* NaCo2As2 in I4/mmm, element: Na: PET-OMat, harmonic, on a structure that the potential relaxed and DFT didn't 1D u_rms (Na, 298 K, ML potential) 0.163 Å